Calculated properties

Q: What does PET-OMat-S (machine-learned potential) give for the orthorhombic lanthanum germanide LaGe (100) surface (Cmcm) (11.3 Å thick film)?
A: The surface energy is 1.02 J/m2.

Q: What does rigid-ion Morse (force field) give for the rhombohedral calcium zirconium oxide CaZrO3 (11-20) surface (R3c) (5.6 Å thick film)?
A: The surface energy is 1.81 J/m2.

Task: estimate the HSEsol result for the (100) surface of TaNb4Si3 (I4/mcm) (10.0 Å film) (remark: doubtful: it includes the strain energy of another functional's geometry).
Answer: surface energy 2.99 J/m2

Q: What does MS1 give for the monoclinic calcium scandium bismuth oxide Ca2ScBiO6 (010) surface (P2_1/c) (8.6 Å thick film) (remark: doubtful: it includes the strain energy of another functional's geometry)?
A: The surface energy is 1.25 J/m2.

Q: What does SevenNet-l3i5 (machine-learned potential) give for the rhombohedral ordered In0.5GaAl0.5O3 (11-20) surface (R-3) (5.2 Å thick film)?
A: The surface energy is 0.98 J/m2.

Task: estimate the HSE06 result for the alpha-O2Te (100) surface (P4_12_12) (12.1 Å thick film).
Answer: surface energy 0.38 J/m2

Q: What does PET-OMat-S (machine-learned potential) give for the tetragonal intermetallic RuRh8 (100) surface (I4/mmm) (12.0 Å thick film)?
A: The surface energy is 2.36 J/m2.

Q: What does r2SCAN give for the (001) surface of Rh2Zn (I4/mmm) (5.5 Å film)?
A: The surface energy is 2.84 J/m2.

Q: What does PBEsol give for the orthorhombic titanium ruthenium phosphide TiRu3P2 (010) surface (Pmc2_1) (20.4 Å thick film)?
A: The surface energy is 2.53 J/m2.

Q: What does HSEsol give for the (110) surface of Ca3Zn2Ge4 (C2/m) (11.7 Å film) (remark: doubtful: it includes the strain energy of another functional's geometry)?
A: The surface energy is 0.85 J/m2.

Task: estimate the r2SCAN result for the tetragonal intermetallic PtCu4 (110) surface (I4/mmm) (7.7 Å thick film).
Answer: surface energy 1.81 J/m2

Q: What does PBEsol give for the monoclinic aluminum vanadium oxide AlVO4 (001) surface (C2/m) (18.1 Å thick film)?
A: The surface energy is 0.56 J/m2.